crystal & system & functional & remark & ¹⁷O QCC (C_Q) [MHz] & asymmetry parameter η of the electric field gradient tensor \\
\hline
melt-quenched amorphous InGaZnO4 (quench rate 270 K/ps) & O atom (of a hydroxyl; neighbours Ga at 1.85 Å (which has 4 O), Zn at 1.99 Å (4 O); H at 0.975 Å; 0.98 Å from the defect) at an O vacancy holding two H (charge +2; as one H on metal and a hydroxyl; the missing O was bonded to 1 In, 1 Ga and 2 Zn; nearest metals Ga at 1.8 Å, In at 2.1 Å, Zn at 2.4 Å, Zn at 2.5 Å and In at 3.5 Å) & HSE06 on r2SCAN geometries & such values missed their lab check; a learned potential made the glass & -6.22 & 0.52 \\